Calculated properties

Compound, Space group, System, Theory, Remark, Result
monoclinic Cd3S2Te, "Cm, no. 8", "Mn_Cd (next to 3 S and 1 Te), 1 out of 15", r2SCAN meta-GGA, -, total spin magnetic moment of the cell 5 Bohr magnetons; highest spin magnetic moment among all atomic sites 4.378 Bohr magnetons
wurtzite-derived zinc antimony nitride, -, -, PET-OMAD-S (machine-learned potential), -, bulk modulus 141 GPa
orthorhombic NbSnTi2(110) surface, "Cmcm, no. 63", 10.4 Å thin film, DFT-LDA, -, electronic density of states near the Fermi level (within about 0.2 eV) 1.061 states/eV per atom
tetragonal Ag5Mg4Sn(110) surface, "P4/mmm, no. 123", 9.6 Å thin film, r2SCAN meta-GGA, -, electronic density of states near the Fermi level (within about 0.2 eV) 0.311 states/eV per atom
rhombohedral strontium fluorotitanate (SrTiF6), "R-3m, no. 166", -, DFT-LDA, -, hole effective mass mh* harmonically averaged over directions 2.857 mₑ
monoclinic As2BiCa4Mg2Sb, "Cm, no. 8", -, GW (G₀W₀@HSE06), -, calculated band gap Eg 1.84 eV
trigonal AgCu2In2Ni, "P3m1, no. 156", -, HISS, -, electronic density of states near the Fermi level (within about 0.2 eV) 0.219 states/eV per atom
tetragonal Ag3AlGa2Se6, "I-4, no. 82", "Hg_Ga (site 2 of 3), 1 out of 4", vdW-DF-cx, doubtful, total spin magnetic moment of the cell 0.000 Bohr magnetons; highest spin magnetic moment among all atomic sites 0.000 Bohr magnetons
CaHOF, Pmn21, -, DFT (PBEsol), -, ΔHf -2.70 eV atom⁻¹
orthorhombic Pt6Zn5Zr(010) surface, "Cmmm, no. 65", 6.0 Å thin film, r2SCAN meta-GGA, -, specific surface energy 1.71 J/m^2
monoclinic AsSb3Sc6Se2(010) surface, "C2/m, no. 12", 11.8 Å thin film, r2SCAN meta-GGA, -, specific surface energy 0.96 J/m^2
tetragonal GaLa2Pt3Si4, "P-4m2, no. 115", "V_Si (q = 0) (site 1 of 3), simulation box of 30 atoms", r2SCAN meta-GGA, -, electronic density of states near the Fermi level (within about 0.4 eV) 0.364 states/eV per atom
hexagonal AlCa3Na3Sb4, "P63mc, no. 186", "V_Na (q = 0), simulation box of 44 atoms", DD-RSH-CAM, doubtful, total spin magnetic moment of the cell 1 Bohr magnetons
orthorhombic HfIn6Ti5, "Immm, no. 71", "V_In (q = 0) (next to 1 Hf, 4 In and 7 Ti), simulation box of 36 atoms", BEEF-vdW, -, electronic density of states near the Fermi level (within about 0.4 eV) 0.942 states/eV per atom
MoCrC2, P-3m1, -, r2SCAN meta-GGA, -, unit cell dimension a 5.663 Å; unit cell dimension c 5.451 Å
monoclinic Ge4SSe3, "P21/m, no. 11", "free-standing 2D crystal, layer count 3", rVV10, -, hole effective mass mh* harmonically averaged over directions 0.399 mₑ